Simulation summary

| Formula | Functional | Remark | Result |
|---|---|---|---|
| 1L-titanium nitride bromide/1L-molybdenum diselenide | r2SCAN+rVV10 with HSE06 band edges | unreliable, as it has next to no gap; this method failed a lab check: barrier for holes | hole barrier from the lower sheet into the upper 1.333 eV |
| film of aluminum (111) on N-terminated ditantalum nitride (−12−11) (ε-Fe2N type) | r2SCAN+rVV10 | - | spacing 1.22 Å |
| silicon (111) covered by trichromium silicide, with H segregation | r2SCAN with HSE06 band edges | this method failed its lab check | electron barrier 0.50 eV; hole barrier 0.62 eV |
| I41/amd YSi2(101) on I-42d CuAlS2(101) | r2SCAN+rVV10 with HSE06 band edges | this method failed a lab check: a barrier's change between two metals on one substrate | electron barrier 1.69 eV; hole barrier 1.45 eV |
| ruthenium (10-10) on a CdZnTe2 (100) [zincblende (110)] substrate | r2SCAN+rVV10 | - | shortest distance across 2.54 Å; interface dipole 0.01 eV |
| P63mc CdSe(11-20) on C2/c BiVO4(010) | r2SCAN+rVV10 | - | work of separation 0.62 J/m²; shortest distance across 2.30 Å; interface dipole -0.42 eV |
| interface of In0.3125Ga0.6875As0.9375Sb0.0625 with In0.625Ga0.375As0.9375Sb0.0625, coherently strained to (001)-oriented InP | HSE06 + spin-orbit coupling | - | electron barrier from the first layer into the second -0.121 eV; hole barrier from the first layer into the second 0.002 eV; calculated first layer's gap 0.556 eV; calculated second layer's gap 0.437 eV |
| interface of germanium with Si0.5Ge0.4375Sn0.0625, coherently strained to (001)-oriented Ge | HSE06 + spin-orbit coupling | - | electron barrier from the first layer into the second -0.240 eV; hole barrier from the first layer into the second 0.289 eV; calculated first layer's gap 0.716 eV; calculated second layer's gap 0.765 eV |
| silver (100)/zinc telluride (100) | r2SCAN+rVV10 with HSE06 band edges | this method failed a lab check: a barrier's change between two metals on one substrate | electron barrier 1.28 eV; hole barrier 0.76 eV |
| Co2MnAl (100) on a copper disulfide (100) substrate | r2SCAN+rVV10 | - | work of separation 2.99 J/m²; shortest distance across 2.09 Å; contact potential -0.90 eV |
| gallium germanium telluride (0001) on an orthorhombic barium titanate (100) substrate | r2SCAN+rVV10 | - | work of separation 0.35 J/m²; shortest distance across 3.26 Å; interface dipole -0.27 eV |
| c-BN (001) covered by Yb3Ge5 | r2SCAN | - | interface energy 3.99 J/m² |
| HfS2 on MoSi2N4 | r2SCAN+rVV10 with HSE06 band edges | - | electron barrier from the lower sheet into the upper -1.318 eV |
| cadmium sulfide (10-10) covered by La4Sb3 | r2SCAN | - | interface energy -1.33 J/m² |
| film of iridium (111) on lanthanum scandate (001) (orthorhombic perovskite type) | r2SCAN+rVV10 with HSE06 band edges | - | electron barrier 2.92 eV |
| largely disordered AuRu–a-HfO2 interface, with 7 interfacial O atoms per nm² | r2SCAN | a learned potential made the glass; this method failed its lab check | effective work function 6.031 eV |
| film of gold (111) on Zr-terminated zirconium tin carbide (0001) (211 MAX type) | r2SCAN+rVV10 | this method failed its lab check | work of separation 3.96 J/m²; work of adhesion (at most twice the metal's surface energy) 2.45 J/m²; contact angle 0 degrees |
| interface of silver tantalate with La0.5Bi0.5Al0.25Sc0.75O3, coherently strained to (001)-oriented SrTiO3 | a dielectric-dependent hybrid + spin-orbit coupling | - | hole barrier from the first layer into the second -0.405 eV; calculated first layer's gap 3.285 eV; calculated second layer's gap 3.628 eV |
| Pt(001) on La2O3(0001) (A-type sesquioxide structure) | r2SCAN+rVV10 | this method failed a lab check: a work of adhesion's change between two substrates | work of separation 1.41 J/m²; work of adhesion (at most twice the metal's surface energy) 1.41 J/m²; contact angle 116 degrees |
| Au(111) on YVO4(110) (zircon structure) | r2SCAN+rVV10 with HSE06 band edges | - | electron barrier 0.74 eV |
| Rh3Se8 on Ge(001) | r2SCAN | - | interface energy 0.56 J/m² |
| Si0.25Ge0.75/Si0.40625Ge0.59375 on Si0.25Ge0.75(001) | HSE06 + spin-orbit coupling | - | electron barrier from the first layer into the second -0.167 eV; hole barrier from the first layer into the second 0.102 eV; calculated first layer's gap 0.925 eV; calculated second layer's gap 0.860 eV |
| aluminum nitride (0001) covered by Ti2AlN | r2SCAN with HSE06 band edges | this method failed its lab check | electron barrier 3.88 eV; hole barrier 1.73 eV |
| tantalum carbide (100) on a trititanium aluminide (10-10) substrate | r2SCAN+rVV10 | - | work of separation 3.40 J/m²; shortest distance across 2.06 Å; contact potential 0.10 eV |